Calculated properties

r2SCAN meta-GGA predicts that C substituting for O near the a-SiO2/a-InGaZnO4 interface (a-InGaZnO4 side of interface 1, d = 5.4 Å) (remark: one site in one model; one charge is only metastable; includes a wider rearrangement of the stack; an unsure charge correction; its depth differs with its charge; the same calculation in HSE06 missed its lab check) has a Fermi level above the amorphous InGaZnO4 VBM at which charge states +4 and +3 have equal formation energy of 2.54 eV.
r2SCAN meta-GGA gives interstitial N near the interface of amorphous Al2O3 on amorphous InGaZnO4 (1.1 Å into the amorphous InGaZnO4 from interface 1, bonded to 1 Ga + 2 O at charge +3, bonded to 1 Al + 1 Ga + 1 O + 1 Zn at charge -1) (remark: one site in one model; a metastable level in HSE06; the glass itself may hold the carrier; a lower electronic state wasn't relaxed; the same calculation in HSE06 missed its lab check) a Fermi level above the amorphous InGaZnO4 VBM at which charge states +2 and +1 have equal formation energy of 1.00 eV.
HSE06 hybrid DFT predicts that Ga substituting for Hf near the a-HfO2/a-InGaZnO4 interface (z = 0.6 Å into a-HfO2 (z = 0 at interface 2), bonding neighbors: 8 O) (remark: one site in one model; a metastable level; involves a charge at which the stack's own anions bond to each other; this method missed its lab check) has a Fermi level above the amorphous InGaZnO4 VBM at which charge states +1 and 0 have equal formation energy of 1.72 eV, a thermodynamic transition level (+1/0), energy below the conduction band minimum of amorphous InGaZnO4 of 0.91 eV, a Fermi level above the amorphous HfO2 VBM at which charge states +1 and 0 have equal formation energy of 1.20 eV and a thermodynamic transition level (+1/0), energy below the conduction band minimum of amorphous HfO2 of 4.35 eV.